* free pair of neutral gallium and ruthenium atoms, lowest-lying state found, central collision (b = 0), energy in the centre-of-mass frame: scalar-relativistic r²SCAN (remark: not checked against measurements) distance of closest approach at 1000 eV 0.615 angstrom, distance of closest approach at 3000 eV 0.4433 angstrom
* free pair of neutral titanium and manganese atoms, lowest-lying state found, central collision (b = 0), energy in the centre-of-mass frame: scalar-relativistic r²SCAN (remark: not checked against measurements; r2SCAN's free Ti atom has a configuration that isn't the lowest in CCSD(T)) distance of closest approach at 1 eV 1.445 angstrom, distance of closest approach at 3 eV 1.363 angstrom, distance of closest approach at 10 eV 1.238 angstrom, distance of closest approach at 30 eV 1.082 angstrom, distance of closest approach at 100 eV 0.875 angstrom
* free pair of neutral zinc and antimony atoms, lowest-lying state found, central collision (b = 0), energy in the centre-of-mass frame: scalar-relativistic MP2 (remark: not checked against measurements) distance of closest approach at 1 eV 2.179 angstrom, distance of closest approach at 3 eV 1.890 angstrom, distance of closest approach at 10 eV 1.633 angstrom, distance of closest approach at 30 eV 1.380 angstrom, distance of closest approach at 100 eV 1.110 angstrom, distance of closest approach at 300 eV 0.881 angstrom
* free pair of neutral barium and gold atoms, lowest-lying state found, central collision (b = 0), energy in the centre-of-mass frame: scalar-relativistic ωB97M-V (remark: not checked against measurements) distance of closest approach at 1000 eV 0.780 angstrom, distance of closest approach at 3000 eV 0.575 angstrom
* free pair of neutral oxygen and bismuth atoms, lowest-lying state found, central collision (b = 0), energy in the centre-of-mass frame: scalar-relativistic Hartree-Fock (remark: not checked against measurements) distance of closest approach at 300 eV 0.734 angstrom, distance of closest approach at 1000 eV 0.511 angstrom, distance of closest approach at 3000 eV 0.3432 angstrom
* free pair of neutral phosphorus and nickel atoms, lowest-lying state found, central collision (b = 0), energy in the centre-of-mass frame: scalar-relativistic CCSD(T) (remark: not checked against measurements; less sure, as one determinant describes the pair poorly) distance of closest approach at 1 eV 1.559 angstrom, distance of closest approach at 3 eV 1.488 angstrom
* free pair of neutral magnesium and tellurium atoms, lowest-lying state found, central collision (b = 0), energy in the centre-of-mass frame: scalar-relativistic MP2 (remark: not checked against measurements; the basis may hold a barely bound electron too tightly) distance of closest approach at 3000 eV 0.3571 angstrom
* free pair of neutral nickel and thallium atoms, lowest-lying state found, central collision (b = 0), energy in the centre-of-mass frame: scalar-relativistic r²SCAN (remark: not checked against measurements; lacks spin-orbit coupling, which matters here) distance of closest approach at 1 eV 1.920 angstrom, distance of closest approach at 3 eV 1.808 angstrom, distance of closest approach at 10 eV 1.619 angstrom, distance of closest approach at 30 eV 1.402 angstrom, distance of closest approach at 100 eV 1.138 angstrom
* an isolated pair of neutral Sn and Ta atoms, lowest electronic state found, head-on collision, by centre-of-mass energy: scalar-relativistic ωB97M-V (remark: not checked against measurements; lacks spin-orbit coupling, which matters here) distance of closest approach at 1 eV 2.085 angstrom, distance of closest approach at 3 eV 1.978 angstrom, distance of closest approach at 10 eV 1.780 angstrom, distance of closest approach at 30 eV 1.533 angstrom, distance of closest approach at 100 eV 1.242 angstrom
* free pair of neutral nickel and barium atoms, lowest-lying state found, central collision (b = 0), energy in the centre-of-mass frame: scalar-relativistic CCSD(T) (remark: not checked against measurements) distance of closest approach at 1 eV 1.794 angstrom, distance of closest approach at 3 eV 1.700 angstrom, distance of closest approach at 10 eV 1.532 angstrom, distance of closest approach at 30 eV 1.328 angstrom, distance of closest approach at 100 eV 1.082 angstrom, distance of closest approach at 300 eV 0.866 angstrom
* free pair of neutral gallium and xenon atoms, lowest-lying state found, central collision (b = 0), energy in the centre-of-mass frame: scalar-relativistic MP2 (remark: not checked against measurements) distance of closest approach at 1 eV 2.488 angstrom, distance of closest approach at 3 eV 2.162 angstrom, distance of closest approach at 10 eV 1.798 angstrom, distance of closest approach at 30 eV 1.479 angstrom, distance of closest approach at 100 eV 1.153 angstrom, distance of closest approach at 300 eV 0.900 angstrom
* free pair of neutral cobalt and germanium atoms, lowest-lying state found, central collision (b = 0), energy in the centre-of-mass frame: scalar-relativistic ωB97M-V (remark: not checked against measurements) distance of closest approach at 1 eV 1.713 angstrom, distance of closest approach at 3 eV 1.620 angstrom, distance of closest approach at 10 eV 1.446 angstrom, distance of closest approach at 30 eV 1.234 angstrom, distance of closest approach at 100 eV 0.993 angstrom, distance of closest approach at 300 eV 0.775 angstrom
* free pair of neutral neon and lutetium atoms, lowest-lying state found, central collision (b = 0), energy in the centre-of-mass frame: scalar-relativistic PBE0 (remark: not checked against measurements) distance of closest approach at 1000 eV 0.505 angstrom, distance of closest approach at 3000 eV 0.3462 angstrom
* free pair of neutral calcium and krypton atoms, lowest-lying state found, central collision (b = 0), energy in the centre-of-mass frame: scalar-relativistic PBE0 (remark: not checked against measurements) distance of closest approach at 1000 eV 0.545 angstrom, distance of closest approach at 3000 eV 0.3755 angstrom
* free pair of neutral gallium and thallium atoms, lowest-lying state found, central collision (b = 0), energy in the centre-of-mass frame: scalar-relativistic CCSD(T) (remark: not checked against measurements) distance of closest approach at 300 eV 0.925 angstrom
* H + H system (two neutral atoms in free space), lowest-lying state found, central collision (b = 0), energy in the centre-of-mass frame: scalar-relativistic PBE0 (remark: not checked against measurements) distance of closest approach at 1 eV 0.3959 angstrom, distance of closest approach at 3 eV 0.3617 angstrom, distance of closest approach at 10 eV 0.2871 angstrom, distance of closest approach at 30 eV 0.1928 angstrom, distance of closest approach at 100 eV 0.0966 angstrom
* an isolated pair of neutral Pd and W atoms, lowest electronic state found, head-on collision, by centre-of-mass energy: scalar-relativistic LDA (remark: not checked against measurements; lacks spin-orbit coupling, which matters here) distance of closest approach at 1 eV 1.773 angstrom, distance of closest approach at 3 eV 1.712 angstrom, distance of closest approach at 10 eV 1.580 angstrom, distance of closest approach at 30 eV 1.400 angstrom, distance of closest approach at 100 eV 1.169 angstrom
* free pair of neutral argon and vanadium atoms, lowest-lying state found, central collision (b = 0), energy in the centre-of-mass frame: scalar-relativistic Hartree-Fock (remark: not checked against measurements) distance of closest approach at 1000 eV 0.4773 angstrom, distance of closest approach at 3000 eV 0.3143 angstrom
* an isolated pair of neutral Na and Ni atoms, lowest electronic state found, head-on collision, by centre-of-mass energy: scalar-relativistic PBE0 (remark: not checked against measurements) distance of closest approach at 1 eV 1.755 angstrom, distance of closest approach at 3 eV 1.580 angstrom, distance of closest approach at 10 eV 1.319 angstrom, distance of closest approach at 30 eV 1.090 angstrom, distance of closest approach at 100 eV 0.850 angstrom, distance of closest approach at 300 eV 0.624 angstrom
* free pair of neutral rhodium and barium atoms, lowest-lying state found, central collision (b = 0), energy in the centre-of-mass frame: scalar-relativistic ωB97M-V (remark: not checked against measurements) distance of closest approach at 1 eV 1.816 angstrom, distance of closest approach at 3 eV 1.750 angstrom, distance of closest approach at 10 eV 1.620 angstrom, distance of closest approach at 30 eV 1.440 angstrom, distance of closest approach at 100 eV 1.203 angstrom, distance of closest approach at 300 eV 0.976 angstrom
* free pair of neutral gallium and krypton atoms, lowest-lying state found, central collision (b = 0), energy in the centre-of-mass frame: scalar-relativistic PBE0 (remark: not checked against measurements) distance of closest approach at 1 eV 2.353 angstrom, distance of closest approach at 3 eV 2.028 angstrom, distance of closest approach at 10 eV 1.676 angstrom, distance of closest approach at 30 eV 1.374 angstrom, distance of closest approach at 100 eV 1.062 angstrom, distance of closest approach at 300 eV 0.818 angstrom
* free pair of neutral phosphorus and bismuth atoms, lowest-lying state found, central collision (b = 0), energy in the centre-of-mass frame: scalar-relativistic r²SCAN (remark: not checked against measurements; lacks spin-orbit coupling, which matters here) distance of closest approach at 1 eV 1.834 angstrom, distance of closest approach at 3 eV 1.763 angstrom, distance of closest approach at 10 eV 1.611 angstrom, distance of closest approach at 30 eV 1.395 angstrom, distance of closest approach at 100 eV 1.104 angstrom
* free pair of neutral tin and lutetium atoms, lowest-lying state found, central collision (b = 0), energy in the centre-of-mass frame: scalar-relativistic MP2 (remark: not checked against measurements) distance of closest approach at 1 eV 2.152 angstrom, distance of closest approach at 3 eV 2.012 angstrom, distance of closest approach at 10 eV 1.778 angstrom, distance of closest approach at 30 eV 1.524 angstrom, distance of closest approach at 100 eV 1.232 angstrom
* free pair of neutral strontium and osmium atoms, lowest-lying state found, central collision (b = 0), energy in the centre-of-mass frame: scalar-relativistic ωB97M-V (remark: not checked against measurements) distance of closest approach at 300 eV 0.943 angstrom, distance of closest approach at 1000 eV 0.703 angstrom, distance of closest approach at 3000 eV 0.517 angstrom